{"compound": "CoCu", "space_group": "P4/nmm", "system": "pressurized to 10 GPa", "method": "SCAN+rVV10", "remark": "doubtful: it includes the strain energy of another functional's geometry", "enthalpy relative to the P-3m1 structure [meV/atom]": 30.28}